Simulation summary

formula & system & functional & remark & ³³S hfcc a$_{iso}$ [MHz] & anisotropic ³³S hyperfine parameter b (A∥ = a + 2b) [MHz] \\
\hline
alpha-quartz silicon dioxide & Zr-on-Si substitution paired with a S-on-O substitution (ZrSi–SO), charge -1, spin 1/2, about C1 symmetry, nucleus: S with 1 Si at 2.02 Å and 1 Zr at 2.47 Å, part of the defect, 2.47 Å from the atom with the most spin & PBEsol on HSE06 geometries & the isotropic part lacks core polarization & 2.71 & 4.74 \\